Calculated properties

B3FrH8 in Cmcm by r²SCAN + SOC → r2SCAN gap with the coupling 6.35 eV